When TaW2Si6 [No. 21] is calculated with DFT-r2SCAN, the real relative permittivity (n² − k²) at 633 nm is 24 and the dielectric loss factor ε″ at 633 nm wavelength is 21.